According to r²SCAN, GaGe4Sr2Zn3 (space group P-4m2) (remark: metallic, and in good metals electrons carry most of the heat) has a K/μ of 2.17, a longitudinal elastic wave velocity (vl) of 4.16 km/s, a vt of 2.22 km/s, a mean sound velocity vm of 2.48 km/s, a Debye temperature TD of 269 K and a minimum lattice thermal conductivity κ_min of 0.64 W/m·K.

According to r²SCAN, CFe2La2Si2 (space group C2/m) (remark: metallic, and in good metals electrons carry most of the heat) has a K/μ of 1.58, a longitudinal elastic wave velocity (vl) of 5.01 km/s, a vt of 2.94 km/s, a mean sound velocity vm of 3.25 km/s, a Debye temperature TD of 367 K and a minimum lattice thermal conductivity κ_min of 0.87 W/m·K.

According to r²SCAN, Rb2SiF6 (space group Fm-3m) has a K/μ of 2.34, a longitudinal elastic wave velocity (vl) of 3.14 km/s, a vt of 1.64 km/s, a mean sound velocity vm of 1.84 km/s, a Debye temperature TD of 215 K and a minimum lattice thermal conductivity κ_min of 0.55 W/m·K.

At the r²SCAN level, AlFe2W (space group Fm-3m) (remark: metallic, and in good metals electrons carry most of the heat) shows a K/μ of 1.53, a longitudinal elastic wave velocity (vl) of 5.77 km/s, a vt of 3.41 km/s, a mean sound velocity vm of 3.78 km/s, a Debye temperature TD of 481 K and a minimum lattice thermal conductivity κ_min of 1.3 W/m·K.

According to r2SCAN+rVV10, BaSnOTe (space group Pnma) has a K/μ of 1.84, a longitudinal elastic wave velocity (vl) of 3.24 km/s, a vt of 1.82 km/s, a mean sound velocity vm of 2.02 km/s, a Debye temperature TD of 198 K and a minimum lattice thermal conductivity κ_min of 0.42 W/m·K.

According to r²SCAN, antifluorite Be2C has a K/μ of 0.85, a longitudinal elastic wave velocity (vl) of 14.6 km/s, a vt of 9.91 km/s, a mean sound velocity vm of 10.8 km/s, a Debye temperature TD of 1705 K and a minimum lattice thermal conductivity κ_min of 5.4 W/m·K.

At the r²SCAN level, Cu15Si4 (space group I-43d) (remark: metallic, and in good metals electrons carry most of the heat) shows a K/μ of 2.63, a longitudinal elastic wave velocity (vl) of 5.56 km/s, a vt of 2.79 km/s, a mean sound velocity vm of 3.13 km/s, a Debye temperature TD of 411 K and a minimum lattice thermal conductivity κ_min of 1.2 W/m·K.

At the r²SCAN level, AlH3 (space group Fd-3m) shows a K/μ of 1.09, a longitudinal elastic wave velocity (vl) of 8.77 km/s, a vt of 5.64 km/s, a mean sound velocity vm of 6.19 km/s, a Debye temperature TD of 819 K and a minimum lattice thermal conductivity κ_min of 2.2 W/m·K.

According to r²SCAN, SrCa14Mg (space group P4/mmm) (remark: metallic, and in good metals electrons carry most of the heat) has a K/μ of 1.96, a longitudinal elastic wave velocity (vl) of 4.23 km/s, a vt of 2.33 km/s, a mean sound velocity vm of 2.60 km/s, a Debye temperature TD of 222 K and a minimum lattice thermal conductivity κ_min of 0.41 W/m·K.

According to r2SCAN+rVV10, BrF3Ru (space group Cmmm) has a K/μ of 1.52, a longitudinal elastic wave velocity (vl) of 2.96 km/s, a vt of 1.75 km/s, a mean sound velocity vm of 1.94 km/s, a Debye temperature TD of 227 K and a minimum lattice thermal conductivity κ_min of 0.55 W/m·K.

According to r²SCAN, As2LuNi4 (space group P42/mnm) (remark: metallic, and in good metals electrons carry most of the heat) has a K/μ of 2.44, a longitudinal elastic wave velocity (vl) of 5.11 km/s, a vt of 2.63 km/s, a mean sound velocity vm of 2.95 km/s, a Debye temperature TD of 368 K and a minimum lattice thermal conductivity κ_min of 1.0 W/m·K.

At the r²SCAN level, Co2NiGe2 (space group Pmma) (remark: metallic, and in good metals electrons carry most of the heat) shows a K/μ of 1.95, a longitudinal elastic wave velocity (vl) of 6.08 km/s, a vt of 3.36 km/s, a mean sound velocity vm of 3.74 km/s, a Debye temperature TD of 483 K and a minimum lattice thermal conductivity κ_min of 1.3 W/m·K.

At the r²SCAN level, K3LiSi4 (space group Pnma) shows a K/μ of 2.47, a longitudinal elastic wave velocity (vl) of 4.21 km/s, a vt of 2.16 km/s, a mean sound velocity vm of 2.42 km/s, a Debye temperature TD of 236 K and a minimum lattice thermal conductivity κ_min of 0.51 W/m·K.

At the r²SCAN level, Si3Sr5 (space group I4/mcm) (remark: metallic, and in good metals electrons carry most of the heat) shows a K/μ of 1.43, a longitudinal elastic wave velocity (vl) of 4.43 km/s, a vt of 2.67 km/s, a mean sound velocity vm of 2.95 km/s, a Debye temperature TD of 275 K and a minimum lattice thermal conductivity κ_min of 0.53 W/m·K.

At the r²SCAN level, Bi2O11Te4 (space group P21/c) shows a K/μ of 1.57, a longitudinal elastic wave velocity (vl) of 3.29 km/s, a vt of 1.93 km/s, a mean sound velocity vm of 2.14 km/s, a Debye temperature TD of 255 K and a minimum lattice thermal conductivity κ_min of 0.64 W/m·K.

According to r2SCAN+U, F4MgO8V4 (space group P1) has a K/μ of 1.42, a longitudinal elastic wave velocity (vl) of 5.63 km/s, a vt of 3.39 km/s, a mean sound velocity vm of 3.75 km/s, a Debye temperature TD of 483 K and a minimum lattice thermal conductivity κ_min of 1.3 W/m·K.